According to r²SCAN + T-matrix and Boltzmann transport, B_i in 4H-carborundum (4H, q = +3, n_def = 1×10²⁰ cm⁻³, without phonon-carrier scattering, isotropic average) (remark: this method missed its lab check on dopants that give free carriers; the defect's scattering is probably a little low) has a drop in κ_lat at T = 300 K of 28 % and an increase in thermal resistivity at 300 K of 0.92 m K/kW.
At the HSE06 (partly with r²SCAN force constants) + T-matrix and Boltzmann transport level, In_Al in alpha-aluminium oxide (#167) (charge state -2, off-center In, free-carrier scattering neglected, defect concentration 1×10²⁰ cm⁻³, directionally averaged) (remark: the same calculation in r2SCAN missed its lab check on dopants that give free carriers; the defect's scattering is probably a little low; may not be converged in the phonon mesh) shows a drop in κ_lat at T = 300 K of 35 % and an increase in thermal resistivity at 300 K of 15 m K/kW.
At the PBEsol (partly with r²SCAN force constants) + T-matrix and Boltzmann transport level, interstitial O in wurtzite GaN (P63mc) (neutral, 1e20 defects/cm³, averaged over directions) (remark: the same calculation in r2SCAN missed its lab check; rough, as an atom is too loosely held to be harmonic) shows a drop in κ_lat at T = 300 K of 58 % and an increase in thermal resistivity at 300 K of 6.2 m K/kW.
At the PBEsol (partly with r²SCAN force constants) + T-matrix and Boltzmann transport level, Ta_B in zinc-blende boron nitride (1E20 defects/cc, defect charge +2, free-carrier scattering off) (remark: the same calculation in r2SCAN missed its lab check on dopants that give free carriers; the defect's scattering is probably a little low; from a small supercell, whose images affect the defect strongly) shows a drop in κ_lat at T = 300 K of 71 % and an increase in thermal resistivity at 300 K of 2.9 m K/kW.
At the HSE06 (partly with r²SCAN force constants) + T-matrix and Boltzmann transport level, Sb_Al in zinc-blende aluminium arsenide (#216) (neutral defects at 1e20 cm⁻³) (remark: the same calculation in r2SCAN missed its lab check; from a small supercell, whose images affect the defect strongly; the force constants are rough) shows a drop in κ_lat at T = 300 K of 78 % and an increase in thermal resistivity at 300 K of 35 m K/kW.
According to HSE06 (partly with r²SCAN force constants) + T-matrix and Boltzmann transport, Se_Si in diamond cubic elemental silicon (#227) (charge state +1, 1 unpaired electron, free-carrier scattering neglected, defect concentration 1 × 10²⁰ cm⁻³) (remark: the same calculation in r2SCAN missed its lab check on dopants that give free carriers; leaves out scattering by the defect's spin or reorientation; from a small supercell, whose images affect the defect strongly) has a drop in κ_lat at T = 300 K of 56 % and an increase in thermal resistivity at 300 K of 7.3 m K/kW.
According to HSE06 (partly with r²SCAN force constants) + T-matrix and Boltzmann transport, Co on In's site in ZnInGaO4 (R3m) (ordered model, neutral, 1e20 defects/cm³, averaged over directions) (remark: the same calculation in r2SCAN missed its lab check; the real, disordered material conducts heat much less well; probably a little high, from the phonon mesh) has a drop in κ_lat at T = 300 K of 6.8 % and an increase in thermal resistivity at 300 K of 2.9 m K/kW.
At the HSE06 (partly with r²SCAN force constants) + T-matrix and Boltzmann transport level, Sb_Ge in zinc-blende Ge0.5Si0.5 (#216) (ordered cell, defect charge +1, defect density 1e20 cm⁻³, scattering by free carriers not included) (remark: the same calculation in r2SCAN missed its lab check on dopants that give free carriers; the real, disordered material conducts heat much less well) shows a drop in κ_lat at T = 300 K of 40 % and an increase in thermal resistivity at 300 K of 5.1 m K/kW.
At the PBEsol (partly with r²SCAN force constants) + T-matrix and Boltzmann transport level, Ti on C's site in C (Fd-3m) (neutral, 1e20 defects/cm³) (remark: the same calculation in r2SCAN missed its lab check; from a small supercell, whose images affect the defect strongly) shows a drop in κ_lat at T = 300 K of 76 % and an increase in thermal resistivity at 300 K of 1.3 m K/kW.
At the PBEsol (partly with r²SCAN force constants) + T-matrix and Boltzmann transport level, Al_i in c-indium sesquioxide (1E20 defects/cc, defect charge +3, free-carrier scattering off) (remark: the same calculation in r2SCAN missed its lab check on dopants that give free carriers; the defect's scattering is probably a little low) shows a drop in κ_lat at T = 300 K of 36 % and an increase in thermal resistivity at 300 K of 43 m K/kW.
According to r²SCAN + T-matrix and Boltzmann transport, Si_As in cubic gallium(III) arsenide (1E20 defects/cc, defect charge -1, free-carrier scattering off) (remark: this method missed its lab check on dopants that give free carriers; the defect's scattering is probably a little low) has a drop in κ_lat at T = 300 K of 15 % and an increase in thermal resistivity at 300 K of 4.1 m K/kW.
At the PBEsol (partly with r²SCAN force constants) + T-matrix and Boltzmann transport level, Pb on Al's site in wurtzite AlN (P63mc) (charge -1, no free-carrier scattering, 1e20 defects/cm³, averaged over directions) (remark: the same calculation in r2SCAN missed its lab check on dopants that give free carriers; the defect's scattering is probably a little low) shows a drop in κ_lat at T = 300 K of 73 % and an increase in thermal resistivity at 300 K of 8.6 m K/kW.
At the HSE06 (partly with r²SCAN force constants) + T-matrix and Boltzmann transport level, As_Si in beta-trisilicon tetranitride (q = -1, As relaxed off-site to a vacancy–interstitial-like geometry, no electron–phonon scattering, defect density 1e20 cm⁻³, isotropic average) (remark: the same calculation in r2SCAN missed its lab check on dopants that give free carriers; the defect's scattering is probably a little low; may not be converged in the phonon mesh; this method makes the pure crystal's conductivity far too high; a defect's relative effect may be much too large) shows a drop in κ_lat at T = 300 K of 60 %.
According to PBEsol (partly with r²SCAN force constants) + T-matrix and Boltzmann transport, Cu_Al in zinc-blende aluminium phosphide (1E20 defects/cc, defect charge -2, free-carrier scattering off) (remark: the same calculation in r2SCAN missed its lab check on dopants that give free carriers; the defect's scattering is probably a little low) has a drop in κ_lat at T = 300 K of 46 % and an increase in thermal resistivity at 300 K of 10 m K/kW.
According to r²SCAN + T-matrix and Boltzmann transport, F_i in zinc-blende gallium(III) phosphide (#216) (1E20 defects/cc, defect charge -1, free-carrier scattering off) (remark: this method missed its lab check on dopants that give free carriers; the defect's scattering is probably a little low) has a drop in κ_lat at T = 300 K of 54 % and an increase in thermal resistivity at 300 K of 12 m K/kW.
According to HSE06 (partly with r²SCAN force constants) + T-matrix and Boltzmann transport, Au_Zn in wurtzite zinc(II) oxide (#186) (charge state -1, off-center Au, free-carrier scattering neglected, defect concentration 1×10²⁰ cm⁻³, directionally averaged) (remark: the same calculation in r2SCAN missed its lab check on dopants that give free carriers; the defect's scattering is probably a little low) has a drop in κ_lat at T = 300 K of 52 % and an increase in thermal resistivity at 300 K of 20 m K/kW.